crystal, space group, system, theory, remark, result
tetragonal IrB (iridium monoboride), P4/nmm, -, BEEF-vdW, -, N(E) within ~0.2 eV of EF 0.354 states/eV per atom; Fermi-surface average of vF 4.987 10⁵ m/s; isotropically averaged Drude plasma energy 5.048 eV; Drude plasma frequency for light polarized in the basal plane 5.727 eV; Drude plasma frequency for light polarized along c 3.296 eV; direction-averaged ρλ 11.30 10⁻¹⁶ Ω m²
monoclinic BaSr3Mg2As4, Cm, "+1.5% uniaxial strain along [001], other dimensions held", DFT (PBEsol), without LO-TO splitting, highest-frequency Γ mode without LO–TO splitting 273 1/cm
monoclinic Sr2Bi2S5, C2/m, -, DFT (PBEsol), -, volume per atom 27.8 Å3/atom
RbCaSbI6, P312, "+1.5% biaxial strain in the (0001) plane, other dimensions held", DFT (r2SCAN), -, lowest optical-branch frequency at the BZ center (negative for an imaginary mode) 18.13 1/cm
trigonal Co2Al2Ge, P-3m1, -, DFT (PBEsol), -, N(E) within ~0.2 eV of EF 0.626 states/eV per atom; polycrystalline shear modulus in the Voigt-Reuss-Hill approximation 94.59 GPa; E_VRH 237.8 GPa; elastic stiffness constant C11 287.2 GPa; elastic stiffness constant C12 123.8 GPa; elastic stiffness constant C13 85.98 GPa
tetragonal Fe3RuCu2Al6, I4mm, -, DFT (PBEsol), -, N(E) within ~0.4 eV of EF 0.776 states/eV per atom; spin polarization P close to the Fermi level -4.84 %; polycrystalline shear modulus in the Voigt-Reuss-Hill approximation 96.09 GPa; E_VRH 243.0 GPa; highest phonon frequency at q = 0 for the cell used in the calculation 380.1 1/cm; maximum local spin moment 0.116 μ_B
tetragonal Ba2LiCu, P4/mmm, -, PET-MAD-S 1.6 (machine-learned potential), -, polycrystalline shear modulus in the Voigt-Reuss-Hill approximation 8.31 GPa; E_VRH 21.25 GPa; elastic stiffness constant C11 30.90 GPa; elastic stiffness constant C12 5.78 GPa; elastic stiffness constant C13 11.71 GPa; elastic stiffness constant C33 23.22 GPa
tetragonal BeHgGeSe4, I-4, -, DFT-LDA, -, hole conductivity effective mass (directional harmonic mean) 0.208 m0